Compound & Symmetry & Case & Method & Remark & Result \\
\hline
bare β-Ga2O3(010) & - & C atom (bonded to H and 2 C) of intact adsorbed hexafluoroacetylacetone (enol), coverage 0.73 per nm² & r2SCAN ΔSCF on r2SCAN+rVV10 geometries & not checked against measurements; the surface is metastable, as it has a lower form; at best metastable, as a reacted form is lower; a bond of the surface opens & shift in carbon 1s binding energy from that of carbon bonded to hydrogen and 2 carbon atoms in hexafluoroacetylacetone vapour -1.00 eV; initial-state part of the C 1s shift (relative to C bonded to H and 2 C in gaseous Hhfac) 0.37 eV; final-state (screening) part of the C 1s shift (relative to C bonded to H and 2 C in gaseous Hhfac) -1.37 eV \\
Si & - & Mg_i, charge +1, spin 1/2, about Td symmetry, nucleus: Si with 4 Si at 2.35 to 2.36 Å, 7.09 Å from the atom with the most spin, mean of 12 alike & HSE & probably depends on the cell's size; sensitive to the k-mesh & net unpaired spin inside the atomic Voronoi polyhedron 0.005 electrons \\
fluorine interfacial diffusion at the coincidence-lattice interface of Rh(111) against N-terminated WC-type TaN(0001) & - & matched at 16:13 surface cells, rotated by 13.9°, TaN strained by 1.5% and 1.5% & RPBE & the same calculation in r2SCAN missed its lab check; an idealized interface & energy difference between substitutional F and the most stable state of F there 0.22 eV; relative energy of the substitutional F–vacancy pair on Rh sites, referenced to the most stable F state there 0.00 eV \\
Al(Me-amd)Cl2 surface species on Al/Ir-terminated IrAl(110) & - & Me-amd: N,N'-dimethylacetamidinate & detailed balance with unit sticking on r2SCAN+rVV10//rev-vdW-DF2 & the same calculation in rev-vdW-DF2 missed its lab check on binding energies & log10(k_des/s⁻¹) at 300 °C 0.5 \\
α-Ga2O3 (R-3c) with Ce on 1.56% of the Ga sites (6.5×10²⁰ cm⁻³) & - & periodic array of neutral dopants, at the undoped r2SCAN lattice, no spin-orbit coupling & r²SCAN & the same calculation in HSE06 missed its lab check; dopant states pin the Fermi level, so the carrier count is an estimate & Fermi energy measured from the top of the valence band 3.982 eV \\
clean c-TaN(100) with a distorted structure & - & C atom (bonded to H, 2 C and Hf; one of 5 alike) of intact adsorbed HfCp(NMe2)3, coverage 0.65 per nm² & r2SCAN ΔSCF on r2SCAN+rVV10 geometries & not checked against measurements; the thin slab distorts; the surface is metastable, as it has a lower form; the slab is probably too thin, so it may be 0.4 eV off; a bond of the surface opens & initial-state part of the C 1s shift (relative to C bonded to H, 2 C and Hf in gaseous HfCp(NMe2)3, after adding the adsorbate-free surface's work function) 0.28 eV \\
chlorinated monoclinic HfO2(-111), with 9.2 Cl per nm² & - & reaction Hf(OH)3* + Cl* + H2O(g) → Hf(OH)4* + HCl(g) at a top Hf atom (originally bonded to 4 O and 3 Cl), 1.31 nm² cell & HSE06-D3(BJ)//r2SCAN+rVV10 & not checked against measurements; a state may be metastable; includes the strain of a crowded layer; may include a rearrangement of the surface & reaction energy ΔE for taking up the ligand 0.12 eV \\
interstitial H in amorphous In-Sc oxide (In:Sc = 5:1) & - & - & HSE06 (relaxed in HSE06) & a learned potential made the glass; not checked against measurements & standard deviation across sites of the minimum activation energy for a single proton jump to another O, in the +1 charge state 0.26 eV \\
Y2O3 (amorphous) & - & reaction Y-O + NH3 → Y-NH2 + H-O of one molecule with one Y-O bond, at one 2.44 Å bond picked as typical, with the attacked Y bonded to 6 O, and the leaving O to 4 Y at angles of 100°, 106° and 142° to the bond & r2SCAN+rVV10 & barely checked against measurements; a learned potential made the glass; other bonds change too; probably about 0.2 eV too low, to judge by coupled cluster on molecules; the search is unsure in glasses with a metal; the attacked bond doesn't fully break; counted from a lower form of the glass & transition-state energy relative to the gas-phase molecule and pristine glass 1.46 eV \\
the gas-phase ligand exchange Nb(CH3O)5 + SiH3N(CH3)2 → Nb(N(CH3)2)(CH3O)4 + SiH3OCH3 & - & - & ωB97X-D3(BJ) & - & 298 K reaction entropy at 1 bar -8.4 J/(mol K); zero-point vibrational energy contribution to the heat of reaction -0.2 kJ mol⁻¹ \\
WO2F2 adsorbed on the O-precovered (4.8 nm⁻²), Si-terminated (112) surface of tetragonal WSi2 & - & 1.24 nm² cell & rev-vdW-DF2 & the surface itself rearranges & shortest bond from adsorbate W to surface W 2.56 Å; closest W(ads)–Si(surf) contact 2.64 Å; closest F(ads)–Si(surf) contact 1.71 Å; closest O(ads)–Si(surf) contact 1.69 Å; longest W-F bond length in the adsorbate 2.32 Å; longest W-O bond length in the adsorbate 1.86 Å \\
a single Nb adatom at a B step (with a triangular microfacet) of Pd(111) & - & - & transition-state theory on r2SCAN+rVV10 with PBEsol's prefactor & this method missed its lab check on barriers; the adatom is metastable, as it's lower once it enters or rearranges the surface; the slab's magnetism may be an artefact & interlayer mass-transport rate per path, hopping mechanism, downward, at 25 °C 9.6e-12 s⁻¹; interlayer mass-transport rate per path, hopping mechanism, downward, at 100 °C 5.2e-07 s⁻¹; interlayer mass-transport rate per path, hopping mechanism, downward, at 250 °C 0.13 s⁻¹; interlayer mass-transport rate per path, hopping mechanism, downward, at 400 °C 120 s⁻¹ \\
isolated slab with 6 metal-atom layers built from bulk P42/nmc Hf0.5Zr0.5O2 in the (101) orientation & - & indexed on a 3.6 × 3.6 × 5.2 Å cell, Hf and Zr in alternate planes, with 2 H2O taken up on each face, doped with 2 Gd for Hf and 1 O vacancy per 45 Å² cell, dopants in the outermost cation layer at the face with the higher vacuum level before doping & PBEsol on r2SCAN+rVV10 geometries & not checked against measurements & dopant solution energy (bixbyite Gd2O3 consumed, monoclinic HfO2 formed) -0.634 eV per Gd \\
reaction Ru(EtCp)(dmpd)* + O* → Ru(EtCp)* + CH3C(CH2)CHC(CH3)CH2O* on Ru(10-11) & - & dmpd: 2,4-dimethylpentadienyl & optB88-vdW//rev-vdW-DF2 & the same calculation in rev-vdW-DF2 missed its lab check; only an estimate, as no saddle converged & activation energy relative to the separately adsorbed reactants 0.48 eV \\
O vacancy with 2 N in place of 2 O beside it near the interface of amorphous HfO2 on monolayer WS2 & - & 1.1 Å into the amorphous HfO2 from interface 1 & r2SCAN+rVV10 & one site in one model; a metastable level in HSE06; includes a wider rearrangement of the stack; the same calculation in HSE06 missed its lab check & trap level E_t(+1/0) measured from E_V of the WS2 monolayer 0.22 eV \\
OsSi & Pm-3m & free-standing 1.18 nm diameter [110] nanowire, 36 atoms per repeat, as Os18Si18 & r²SCAN & magnetic here, unlike the bulk, perhaps spuriously & average bond length change upon relaxation from the ideal cut -1.2 %; maximum wire width measured from nucleus to nucleus 10.7 Å \\